First-principles data

rutile O2Ti, tin dopant on a titanium site (Sn_Ti), using elemental reference phases for the atomic chemical potentials; r²SCAN with HSE06 band edges (remark: not checked against measurements); formation energy (E_F = E_g/2): 4.66 eV; preferred defect charge q with the electron chemical potential at mid-gap: 0.00 e
wurtzite CdSe (P63mc), fluorine dopant on a selenium site (F_Se), using elemental reference phases for the atomic chemical potentials; HSE06 (remark: not checked against measurements); formation energy (E_F = E_g/2): -1.68 eV; preferred defect charge q with the electron chemical potential at mid-gap: 1 e; formation energy in the +1 charge state with the Fermi level at the valence band maximum: -2.47 eV
A-type La2O3, silicon dopant on a lanthanum site (Si_La), using elemental reference phases for the atomic chemical potentials; rev-vdW-DF2 with HSE06 band edges (remark: not checked against measurements); formation energy (E_F = E_g/2): 2.12 eV; preferred defect charge q with the electron chemical potential at mid-gap: 1 e
tausonite (O3SrTi), aluminum dopant on a strontium site (Al_Sr), using elemental reference phases for the atomic chemical potentials; HSE06 (remark: not checked against measurements); formation energy (E_F = E_g/2): 1.15 eV; preferred defect charge q with the electron chemical potential at mid-gap: 1 e; formation energy in the +1 charge state with the Fermi level at the valence band maximum: -0.51 eV
3C-CSi, gadolinium dopant on a carbon site (Gd_C), using elemental reference phases for the atomic chemical potentials; HSE06 (remark: the guest's 4f shell is frozen; not checked against measurements); formation energy (E_F = E_g/2): 9.36 eV; preferred defect charge q with the electron chemical potential at mid-gap: 3 e; formation energy in the +4 charge state with the Fermi level at the valence band maximum: 5.79 eV; formation energy in the +3 charge state with the Fermi level at the valence band maximum: 6.02 eV; formation energy in the +2 charge state with the Fermi level at the valence band maximum: 7.13 eV
WO3 (P21/c), interstitial B, with the pure elements as reservoirs; rev-vdW-DF2 with HSE06 band edges (remark: a lower state may be missing; not checked against measurements); formation energy (E_F = E_g/2): -5.69 eV; preferred defect charge q with the electron chemical potential at mid-gap: 3 e
GaInO4Zn (R3m), yttrium dopant on a zinc site (Y_Zn), using elemental reference phases for the atomic chemical potentials; rev-vdW-DF2 with HSE06 band edges (remark: not checked against measurements); formation energy (E_F = E_g/2): -5.29 eV; preferred defect charge q with the electron chemical potential at mid-gap: 1 e
GaP, tantalum interstitial defect (Ta_i), using elemental reference phases for the atomic chemical potentials; HSE06 (remark: a lower state may be missing; a hybrid suits this metal reservoir poorly; not checked against measurements); formation energy (E_F = E_g/2): 4.21 eV; preferred defect charge q with the electron chemical potential at mid-gap: 1 e; formation energy in the +2 charge state with the Fermi level at the valence band maximum: 2.07 eV; formation energy in the +1 charge state with the Fermi level at the valence band maximum: 3.08 eV; formation energy in the 0 charge state with the Fermi level at the valence band maximum: 4.56 eV; formation energy in the -1 charge state with the Fermi level at the valence band maximum: 6.50 eV